{"compound": "Sc3Ir2Ga", "space_group": "P4/mmm", "method": "r2SCAN meta-GGA", "Vzz at the Ir nucleus [×10²¹ V/m²]": -3.59, "Ir quadrupolar asymmetry parameter ηQ": 0.00, "magnitude of the Ir quadrupole coupling constant [MHz]": 70.7, "highest NQR transition frequency for Ir [MHz]": 35.4}
{"compound": "La4AuAsS2", "space_group": "P2/m", "system": "197Au nuclear gamma resonance (NGR) spectrum", "method": "r2SCAN+rVV10", "quadrupole splitting (QS) at the Au site [mm/s]": -1.41, "Vzz at the Au nucleus [×10²¹ V/m²]": -13.1, "Au quadrupolar asymmetry parameter ηQ": 0.33}
{"compound": "La2ScPt4Ge3", "space_group": "P-4m2", "method": "r2SCAN meta-GGA", "La quadrupolar asymmetry parameter ηQ": 0.16}
{"compound": "Pna21 BiInO3(010)/F-43m CdS(110) heterostructure", "method": "r2SCAN+rVV10 with HSE06 band edges", "remark": "this method missed its lab check", "barrier height for electrons going from the substrate to the film [eV]": 1.21}
{"compound": "Sc2PtCu2AuAl2", "space_group": "P-4m2", "system": "197Au nuclear gamma resonance (NGR) spectrum", "method": "r2SCAN meta-GGA", "quadrupole splitting (QS) at the Au site [mm/s]": -0.16, "Vzz at the Au nucleus [×10²¹ V/m²]": -1.50, "Au quadrupolar asymmetry parameter ηQ": 0.00}
{"compound": "Nb4AuC2As", "space_group": "P-6m2", "method": "r2SCAN meta-GGA", "Vzz at the Au nucleus [×10²¹ V/m²]": -32.7, "Au quadrupolar asymmetry parameter ηQ": 0.00, "magnitude of the Au quadrupole coupling constant [MHz]": 433, "highest NQR transition frequency for Au [MHz]": 216, "Vzz at the C nucleus [×10²¹ V/m²]": 0.09}
{"compound": "Bi4Ge3O12", "space_group": "I-43d", "system": "Ni on Ge's site", "method": "r2SCAN with HSE06 band edges", "remark": "further charges may be stable", "triple acceptor level (3-/2-) below Ec [eV]": 0.53}
{"compound": "Mo(110)/SiO2(0001) (quartz structure)", "method": "r2SCAN+rVV10", "interfacial distance [Å]": 3.20}
{"compound": "La2MoO6", "space_group": "I41/acd", "system": "nitrogen-on-oxygen substitution, site 32g at 0.17 0.08 0.84, in the growth that favours it most", "method": "r2SCAN with HSE06 band edges", "remark": "further charges may be stable", "formation energy at the VBM for charge state +2 [eV]": 0.36}
{"compound": "C8H10O4", "space_group": "P-1", "method": "r2SCAN+rVV10 shifted to the HSE06 gap", "Abbe number": 9.6}
{"compound": "BSeF", "space_group": "P3m1", "system": "at 300 K", "method": "r2SCAN+rVV10", "c-axis lattice thermal conductivity [W m⁻¹ K⁻¹]": 1.7}
{"compound": "amorphous CaO on 4H-SiC", "method": "r2SCAN meta-GGA", "remark": "a learned potential made the glass", "dielectric film density [g/cm3]": 2.974, "optical dielectric constant of the insulator": 3.377}
{"compound": "GaN/a-Sr0.7Ga0.3O1.15 interface", "method": "r2SCAN meta-GGA", "remark": "a learned potential made the glass", "dielectric film density [g/cm3]": 4.501, "optical dielectric constant of the insulator": 3.197}
{"compound": "CaZrSi2O7", "space_group": "C2", "method": "r2SCAN meta-GGA", "u_rms(Si) along a at 298 K [Å]": 0.061, "root-mean-square displacement of silicon atoms along b at 298 K [Å]": 0.067, "rms thermal displacement of Si atoms parallel to c at 298 K [Å]": 0.062, "u_rms(O) along a at 298 K [Å]": 0.086, "root-mean-square displacement of oxygen atoms along b at 298 K [Å]": 0.086, "rms thermal displacement of O atoms parallel to c at 298 K [Å]": 0.089}
{"compound": "K2Ir(NH3)Cl5", "space_group": "Pnma", "system": "193Ir nuclear gamma resonance (NGR) spectrum", "method": "r2SCAN meta-GGA", "quadrupole splitting (QS) at the Ir site [mm/s]": -1.97, "Vzz at the Ir nucleus [×10²¹ V/m²]": -12.8, "Ir quadrupolar asymmetry parameter ηQ": 0.09}
{"compound": "Rb2PdI2Cl4", "space_group": "I4/mmm", "method": "r2SCAN+rVV10 shifted to the HSE06 gap", "direct contribution to the absorption coefficient at 589 nm [per μm]": 39}